InGaZnO₄ with an amorphous structure, O atom (of a hydroxyl; neighbours Ga at 1.96 Å (which has 5 O), Zn at 2.12 Å (4 O), In at 2.40 Å (5 O); H at 0.996 Å; 1.0 Å from the defect) at interstitial H (charge +1; as a hydroxyl; nearest metals Ga at 2.5 Å, Zn at 2.6 Å, Zn at 2.7 Å, In at 2.7 Å and Zn at 3.1 Å)
functional: DFT-r2SCAN
remark: such values missed their lab check; a learned potential made the glass; the sign means little, as η is near 1
¹⁷O NMR quadrupolar coupling parameter C_Q: 4.73 MHz
η (EFG): 0.93